{"formula": "MoS2-MoS2-WS2 van der Waals stack with stacking sequence AbA-CaC-AbA from the bottom up", "case": "anion positions in capital letters, lowest plane first, strained to remove the lattice mismatch", "xc": "DFT (LDA)", "remark": "not checked against measurements; the LDA lacks long-range dispersion", "areal binding energy per interlayer interface [meV/Å^2]": 12.52}
{"formula": "stack of MoSe2, WSe2 and WSe2 (bottom to top) in AbA CaC BcB stacking", "case": "anion positions in capital letters, lowest plane first, strained to remove the lattice mismatch", "xc": "DFT (LDA)", "remark": "not checked against measurements; the LDA lacks long-range dispersion", "areal binding energy per interlayer interface [meV/Å^2]": 12.63}
{"formula": "R-stacked bilayer BN switching from Ab Bc to Ab Ca stacking by interlayer sliding", "case": "biaxial strain of +1%, stacking sequence read from the bottom up, capital letters denote anions", "xc": "rev-vdW-DF2", "remark": "not checked against measurements; sensitive to the choice of valence shells", "interlayer binding energy per unit area [meV/Å^2]": 19.84, "activation energy for interlayer sliding [meV per unit cell]": 4.36, "sliding energy barrier per unit area [meV/Å^2]": 0.785, "interlayer shear strength [MPa]": 267}
{"formula": "4-layer WS2 with AbA BcB AbA BaB stacking", "case": "anion positions in capital letters, lowest atomic plane first", "xc": "DFT (LDA)", "remark": "not checked against measurements; the LDA lacks long-range dispersion", "areal binding energy per interlayer interface [meV/Å^2]": 12.30}
{"formula": "a bilayer of MoSSe (Se-Mo-S from the bottom) on WSe2 sliding from AbA BcB to AbA CaC stacking", "case": "sites lettered from the bottom, anions in capitals, strained to a common lattice", "xc": "rev-vdW-DF2", "remark": "not checked against measurements; sensitive to the choice of valence shells", "interlayer binding energy (in AbA BcB stacking) [meV/Å²]": 22.30, "sliding barrier (out of AbA BcB stacking) [meV per unit cell]": 16.03, "sliding barrier per area (out of AbA BcB stacking) [meV/Å²]": 1.739, "barrier height ΔE for sliding out of the AbA CaC registry [meV per unit cell]": 15.60, "peak interlayer shear stress (out of AbA BcB stacking) [MPa]": 466}
{"formula": "antiparallel bilayer of GaS sliding from AbbA BaaB to AbbA CbbC stacking", "case": "anion positions in capital letters, lowest atomic plane first", "xc": "r2SCAN+rVV10", "remark": "not checked against measurements", "interlayer binding energy (in AbbA BaaB stacking) [meV/Å²]": 15.34, "sliding barrier (out of AbbA BaaB stacking) [meV per unit cell]": 14.48, "sliding barrier per area (out of AbbA BaaB stacking) [meV/Å²]": 1.307, "sliding barrier (out of AbbA CbbC stacking) [meV per unit cell]": 11.09}
{"formula": "3-layer H-MoTe2 with AbA CaC AbA stacking", "case": "anion positions in capital letters, lowest atomic plane first", "xc": "DFT (LDA)", "remark": "not checked against measurements; the LDA lacks long-range dispersion", "areal binding energy per interlayer interface [meV/Å^2]": 13.60}
{"formula": "bilayer of α-In2Se3-type In2S3 (fourfold side down) sliding from AbBcA BaAcB to AbBcA CbBaC stacking", "case": "anion positions in capital letters, lowest atomic plane first", "xc": "DFT (LDA)", "remark": "not checked against measurements; rough, as the gap is nearly or fully closed; a layer's own planes slip at some shifts, so it may keep its form only by symmetry; the LDA lacks long-range dispersion", "interlayer binding energy (in AbBcA BaAcB stacking) [meV/Å²]": 10.08}
{"formula": "bilayer of α-In2Se3 (fourfold side down) sliding from AbBcA BcCaB to AbBcA CaAbC stacking", "case": "anion positions in capital letters, lowest atomic plane first", "xc": "rev-vdW-DF2", "remark": "not checked against measurements; rough, as the gap is nearly or fully closed; a layer's own planes slip at some shifts, so it may keep its form only by symmetry; sensitive to the choice of valence shells", "interlayer binding energy (in AbBcA BcCaB stacking) [meV/Å²]": 17.45, "peak interlayer shear stress (out of AbBcA BcCaB stacking) [MPa]": 415}
{"formula": "stack of two antiparallel HfS2 monolayers slipping from the AbC AcB to the AbC BaC stacking sequence", "case": "biaxial strain of -4%, stacking sequence read from the bottom up, capital letters denote anions", "xc": "DFT (LDA)", "remark": "not checked against measurements; the LDA lacks long-range dispersion", "interlayer binding energy per unit area [meV/Å^2]": 12.20}
{"formula": "a 3-layer stack of InSe in AbbA BaaB AbbA stacking", "case": "sites lettered from the bottom, anions in capitals", "xc": "r2SCAN+rVV10", "remark": "not checked against measurements", "areal binding energy per interlayer interface [meV/Å^2]": 14.80, "potential step ΔV (upper minus lower vacuum) [mV]": 0.0, "2D electric polarization along the upward surface normal [pC/m]": 0.000}
{"formula": "a 5-layer stack of MoSe2 in AbA BcB CaC AbA BcB stacking", "case": "sites lettered from the bottom, anions in capitals", "xc": "r2SCAN+rVV10", "remark": "not checked against measurements", "areal binding energy per interlayer interface [meV/Å^2]": 21.74}
{"formula": "bilayer of H-WSTe (S-W-Te from the bottom) on WSe2 sliding from AbA BcB to AbA CaC stacking", "case": "anion positions in capital letters, lowest plane first, strained to remove the lattice mismatch", "xc": "optB86b-vdW", "remark": "not checked against measurements; sensitive to the choice of valence shells", "interlayer binding energy (in AbA BcB stacking) [meV/Å²]": 25.46, "sliding barrier (out of AbA BcB stacking) [meV per unit cell]": 21.03, "sliding barrier per area (out of AbA BcB stacking) [meV/Å²]": 2.204, "barrier height ΔE for sliding out of the AbA CaC registry [meV per unit cell]": 13.32, "peak interlayer shear stress (out of AbA BcB stacking) [MPa]": 554}
{"formula": "bilayer of α-In2Se3-type Ga2Se3 (fourfold side down) sliding from AbBcA BcCaB to AbBcA CaAbC stacking", "case": "anion positions in capital letters, lowest atomic plane first", "xc": "DFT (LDA)", "remark": "not checked against measurements; rough, as the gap is nearly or fully closed; the LDA lacks long-range dispersion", "interlayer binding energy (in AbBcA BcCaB stacking) [meV/Å²]": 10.39}
{"formula": "bilayer of H-MoSTe (Te-Mo-S from the bottom) on WSe2 sliding from AbA BcB to AbA CaC stacking", "case": "anion positions in capital letters, lowest plane first, strained to remove the lattice mismatch", "xc": "DFT (LDA)", "remark": "not checked against measurements; the LDA lacks long-range dispersion", "Eb per unit area between layers stacked AbA CaC [meV/Å^2]": 12.93}
{"formula": "bilayer of WSSe (S-W-Se from the bottom) on MoSSe (Se-Mo-S from the bottom) sliding from AbA BaB to AbA CbC stacking", "case": "anion positions in capital letters, lowest plane first, strained to remove the lattice mismatch", "xc": "DFT (LDA)", "remark": "not checked against measurements; the LDA lacks long-range dispersion", "Eb per unit area between layers stacked AbA BaB [meV/Å^2]": 12.79}
{"formula": "bilayer of PtSSe (S-Pt-Se from the bottom) on H-MoTe2 sliding from AbA BaC to AbA CbA stacking", "case": "anion positions in capital letters, lowest plane first, strained to remove the lattice mismatch", "xc": "DFT (LDA)", "remark": "not checked against measurements; the LDA lacks long-range dispersion", "interlayer binding energy (in AbA CbA stacking) [meV/Å²]": 15.16}
{"formula": "a 5-layer stack of WSe2 in AbA BaB AcA CbC BcB stacking", "case": "sites lettered from the bottom, anions in capitals", "xc": "DFT (LDA)", "remark": "not checked against measurements; the LDA lacks long-range dispersion", "areal binding energy per interlayer interface [meV/Å^2]": 12.94}
{"formula": "vertical heterostructure of one GaSe monolayer on one polar α-In2Se3-type Ga2Se3 monolayer", "case": "1×1 GaSe on the tetrahedral side of a 1×1 polar layer strained to match, P toward GaSe", "xc": "rev-vdW-DF2", "remark": "not checked against measurements", "interlayer binding energy per unit area [meV/Å^2]": 15.94, "interlayer separation measured between the facing planes of atoms [Å]": 3.180, "electrostatic potential step ΔV (upper minus lower vacuum) [V]": 1.099}
{"formula": "bilayer of WSSe (S-W-Se from the bottom) sliding from AbA BaB to AbA CbC stacking", "case": "anion positions in capital letters, lowest atomic plane first", "xc": "DFT (LDA)", "remark": "not checked against measurements; the LDA lacks long-range dispersion", "Eb per unit area between layers stacked AbA BaB [meV/Å^2]": 13.26}
{"formula": "5-layer stack of MoS2 in AbA CaC AbA CaC AcA stacking", "case": "anion positions in capital letters, lowest atomic plane first", "xc": "DFT (LDA)", "remark": "not checked against measurements; the LDA lacks long-range dispersion", "areal binding energy per interlayer interface [meV/Å^2]": 12.65}
{"formula": "stack of two antiparallel PtSe2 monolayers slipping from the AbC AcB to the AbC BaC stacking sequence", "case": "biaxial strain of +4%, stacking sequence read from the bottom up, capital letters denote anions", "xc": "rev-vdW-DF2", "remark": "not checked against measurements; sensitive to the choice of valence shells", "interlayer binding energy per unit area [meV/Å^2]": 23.81, "activation energy for interlayer sliding [meV per unit cell]": 35.33, "sliding energy barrier per unit area [meV/Å^2]": 2.736, "interlayer shear strength [MPa]": 615}
{"formula": "vertical heterostructure of one WSe2 monolayer on one polar α-In2Se3-type In2S3 monolayer", "case": "commensurate 2×2/√3×√3 heterobilayer, twist angle 30°, strain applied to the polar layer, whose dipole points at WSe2 on its 4-fold coordinated face", "xc": "optB86b-vdW", "remark": "not checked against measurements", "interlayer binding energy per unit area [meV/Å^2]": 18.19, "interlayer separation measured between the facing planes of atoms [Å]": 3.380}
{"formula": "nanosheet of GaSe with 3 quadruple layers arranged as AbbA BccB CaaC", "case": "anion positions in capital letters, lowest atomic plane first", "xc": "DFT (LDA)", "remark": "not checked against measurements; the LDA lacks long-range dispersion", "areal binding energy per interlayer interface [meV/Å^2]": 8.89}
{"formula": "MoS2 monolayer on a polar single-layer CuInP2Se6 substrate", "case": "2×2 on 1×1, polar layer lattice-matched by strain and polarized toward MoS2, contact on its copper side", "xc": "r2SCAN+rVV10", "remark": "not checked against measurements", "interlayer binding energy per unit area [meV/Å^2]": 17.97, "interlayer separation measured between the facing planes of atoms [Å]": 3.350, "electrostatic potential step ΔV (upper minus lower vacuum) [V]": 0.287, "charge transfer in electrons from the polar layer to MoS2 [×10¹² cm⁻²]": 3.41}
{"formula": "parallel bilayer of SnS2 sliding from AbC AbC to AbC BcA stacking", "case": "anion positions in capital letters, lowest atomic plane first", "xc": "r2SCAN+rVV10", "remark": "not checked against measurements", "interlayer binding energy (in AbC AbC stacking) [meV/Å²]": 15.48, "sliding barrier (out of AbC AbC stacking) [meV per unit cell]": 19.02, "sliding barrier per area (out of AbC AbC stacking) [meV/Å²]": 1.644, "sliding barrier (out of AbC BcA stacking) [meV per unit cell]": 11.81, "peak interlayer shear stress (out of AbC AbC stacking) [MPa]": 366}
{"formula": "3-layer stack of MoSi2N4 in AbBcBbA BaAcAaB AbBcBbA stacking", "case": "anion positions in capital letters, lowest atomic plane first", "xc": "DFT (LDA)", "remark": "not checked against measurements; the LDA lacks long-range dispersion", "areal binding energy per interlayer interface [meV/Å^2]": 11.93}
{"formula": "bilayer of MoSSe (S-Mo-Se from the bottom) on MoSSe (Se-Mo-S from the bottom) sliding from AbA BaB to AbA CbC stacking", "case": "anion positions in capital letters, lowest atomic plane first", "xc": "rev-vdW-DF2", "remark": "not checked against measurements; sensitive to the choice of valence shells", "Eb per unit area between layers stacked AbA BaB [meV/Å^2]": 22.34, "barrier height ΔE for sliding out of the AbA BaB registry [meV per unit cell]": 18.94, "interlayer sliding barrier per unit area starting from the AbA BaB configuration [meV/Å^2]": 2.100, "sliding energy barrier from AbA CbC stacking [meV per unit cell]": 10.59, "peak shear stress between the layers on leaving the AbA BaB registry [MPa]": 499}
{"formula": "antiparallel bilayer of ZrS2 on GaSe sliding from AbbA BaC to AbbA CbA stacking", "case": "anion positions in capital letters, lowest plane first, strained to remove the lattice mismatch", "xc": "rev-vdW-DF2", "remark": "not checked against measurements; sensitive to the choice of valence shells", "interlayer binding energy (in AbbA CbA stacking) [meV/Å²]": 17.69, "sliding barrier (out of AbbA CbA stacking) [meV per unit cell]": 22.86, "sliding barrier per area (out of AbbA CbA stacking) [meV/Å²]": 1.908, "sliding barrier (out of AbbA BaC stacking) [meV per unit cell]": 6.53, "peak interlayer shear stress (out of AbbA CbA stacking) [MPa]": 387}
{"formula": "bilayer of WSSe (S-W-Se from the bottom) on WSe2 sliding from AbA BaB to AbA CbC stacking", "case": "anion positions in capital letters, lowest plane first, strained to remove the lattice mismatch", "xc": "r2SCAN+rVV10", "remark": "not checked against measurements", "Eb per unit area between layers stacked AbA BaB [meV/Å^2]": 21.91, "barrier height ΔE for sliding out of the AbA BaB registry [meV per unit cell]": 23.12, "interlayer sliding barrier per unit area starting from the AbA BaB configuration [meV/Å^2]": 2.499, "sliding energy barrier from AbA CbC stacking [meV per unit cell]": 4.98, "peak shear stress between the layers on leaving the AbA BaB registry [MPa]": 544}